First-principles data

compound & space group & method & result \\
\hline
alpha-SmB3O6 & - & r2SCAN meta-GGA & averaged Sm self-IFC 213 N/m; averaged B self-IFC 593 N/m; averaged O self-IFC 396 N/m \\
A15 V3Ir & Pm-3n & r2SCAN meta-GGA & averaged V self-IFC 193 N/m; averaged Ir self-IFC 243 N/m \\